compound; symmetry; system; method; result
SmCsS2 (0001); R-3m, #166; a half-occupied layer of Cs termination above S; r2SCAN+rVV10; directionally averaged tensile surface stress 0.1 N/m
Mn2SrAs2 (101); I4/mmm, #139; As termination above Mn; r²SCAN; μ_loc (topmost Mn atoms) 4.02 μ_B
C18H20Cu2I2N2O4S2 (1-11); P-1, #2; a half-occupied layer of H2I2 termination above H, from the bulk band edges; HSE; electron affinity 4.17 eV
Ag2CuPt3 (10-10); P-3m1, #164; PtAg termination above PtCu; r²SCAN; work function Φ 4.88 eV
Sr2CaTeO6; P21/c; (10-1) surface, ending in O over O; r²SCAN; "occupied surface-state energy relative to the VBM 0.54 eV; empty surface state depth below E_C 0.71 eV; directionally averaged tensile surface stress 0.3 N/m"
W0.95Hf0.05Se2; P6_3/mmc, #194; random mixed crystal; r2SCAN+rVV10; "E_mix 16.8 meV/atom; interaction parameter Ω 1.058 eV per shared site; net spin moment m_s 0.01 μ_B/atom; theoretical density 9.09 g/cm^3; volume expansion relative to Vegard's rule -0.5 %"
ZnBa2N2; I4/mmm, #139; Zn_Ba, in the growth that favours it most; r2SCAN with HSE06 band edges; "charge-state +2 formation energy (E_F at the VB maximum) 1.98 eV; charge-state +1 formation energy (E_F at the VB maximum) 2.61 eV; charge-state 0 formation energy (E_F at the VB maximum) 2.27 eV"
GaCuLa2Se5; Cmc2_1, #36; Si_Ga; HSE; "(0/+) donor level above the valence band 1.39 eV; donor ionization energy (0/+) 0.01 eV"